Compound & System & Theory & Remark & Smallest-magnitude principal component of A(²⁷Al) [MHz] & ²⁷Al principal hyperfine constant A$_{ii}$ (middle in magnitude) [MHz] & Aluminum-27 A-tensor principal value with the largest magnitude [MHz] \\
\hline
wurtzite aluminium nitride & (S$_{\mathrm{N}}$ + Mg$_{\mathrm{Al}}$) complex, charge +1, spin 1/2, about Cs symmetry, nucleus: Al with 4 N at 1.87 to 1.90 Å, 1.9 Å from the atom with the most spin, mean of 2 alike & hybrid DFT (HSE06) & the isotropic part lacks core polarization & -24.8 & -26.6 & -27.5 \\